At the r2SCAN molecular dynamics level, one impact of a neutral 25 eV Ar atom on aminated monoclinic HfO2(001), with 3.8 bridging NH2 and 3.8 bridging OH per nm² (incident along the normal, aimed at a point 0.1 Å from the highest Hf atom, on a line that passes 1.90 Å from H 1.2 Å above the top and 1.82 Å from N 0.4 Å above the top, slab at 0 K) (remark: one trajectory, not a mean) shows a maximum recoil energy of any Hf target atom of 8.19 eV, a maximum recoil energy of any H target atom of 0.36 eV and a maximum recoil energy of any N target atom of 0.86 eV.